Simulation summary

Task: estimate the PBEsol result for Ti₃Cu in Pm3̄n, #223 (with the lattice vectors of Ti₃Pd).
Answer: λ 0.616 and electronic MFP λ_e (T = 300 K) 2.276 nm

Task: estimate the PET-OMat-S (machine-learned potential) result for Ag₂Ni₂AsP in P4mm, #99 (remark: without LO-TO splitting).
Answer: highest-frequency Γ mode without LO–TO splitting 304 1/cm